Simulation summary

Calculations on ordered Sr0.5Ca0.5Ga2 [Immm] with r²SCAN yield a magnitude of CQ(Ca) of 0.075 MHz, a max. NQR freq. (Ca) of 0.016 MHz, an EFG tensor eigenvalue Vzz for Ga of 4.56 ×10²¹ V/m², a ηQ(Ga) of 0.07, a magnitude of CQ(Ga) of 18.9 MHz and a max. NQR freq. (Ga) of 9.44 MHz.

Calculations on Al1 Co1 Fe14 [Cmmm] with r²SCAN yield a magnitude of CQ(Al) of 2.05 MHz and a max. NQR freq. (Al) of 0.580 MHz.

With r²SCAN, we obtain for Sc4RuBi [C2/c] a magnitude of CQ(Bi) of 299 MHz and a max. NQR freq. (Bi) of 49.6 MHz.

With r2SCAN+rVV10, we obtain for C12H21NO [P21] a magnitude of CQ(N) of 5.06 MHz and a max. NQR freq. (N) of 3.84 MHz.